First-principles data

PBEsol at r2SCAN's lattice run on beta-gallium oxide, interstitial lithium (Li_{i}), Cs geometry, charge q = +1 finished: minimum Li-O bond distance at the defect site = 1.745 Å